Computed values

hexagonal BN, B-site Si (SiB), at the measured lattice, charge 0, spin 1/2, about C3v symmetry, nucleus: B with 3 N at 1.43 to 1.46 Å, 2.63 Å from the atom with the most spin, mean of 6 alike | hybrid DFT (HSE06) (remark: in a test radical the isotropic part was over 25% off the all-electron value) | smallest-magnitude principal value of the ¹¹B hyperfine tensor: -0.35 MHz | intermediate-magnitude principal value of A(¹¹B): -1.39 MHz | principal ¹¹B hyperfine coupling constant with the largest absolute value: -3.02 MHz | part of the ¹¹B hyperfine constant a_iso due to core-electron spin polarization: -0.64 MHz